DFT results

## hydroxyl-terminated wurtzite ZnO(0001) with bridging OH at a surface density of 5.6 nm⁻², surface Zn atom (bonded to 3 O, and to Cl of the adsorbate; 1.3 Å below the adsorbate-free surface's top heavy atom; one of 2 alike) beside the adsorbed product of the step O-H* + HfCl4 → O-HfCl3* + HCl, adsorption density 0.92 nm⁻²
r²SCAN+rVV10 results
remark: the slab has an unscreened polarization field; the product may have lower forms
r(Zn-O): 1.95 Å
Zn(surface)-Cl(adsorbate) bond distance: 2.36 Å